Calculated properties

Crystal  Symmetry  System  Theory  Remark  Result
Si2N2O  Cmc21  vacancy of N, net spin 0 μB at charge +1 and 1 μB at charge 0  DD-r²SCAN  the same atoms are lower as another defect; such values missed their lab check  vertical optical emission energy, conduction band to defect, charge +1 before capture 2.72 eV; vertical photoionisation energy for electron release from charge state 0 5.62 eV; vertical optical emission energy, defect to valence band, charge 0 before capture 2.43 eV; vertical absorption energy for exciting a valence band electron to the defect at charge +1 5.33 eV
m-hafnium(IV) oxide  -  substitutional iron impurity at the hafnium site (Fe(Hf)), total magnetization (μB): 6 for q = +2, 5 for q = +1  r²SCAN  the same atoms are lower as another defect; the spin is unsure; one charge would lose its carrier to a band; such energies were too low in their lab check  vertical optical emission energy, conduction band to defect, charge +2 before capture 4.15 eV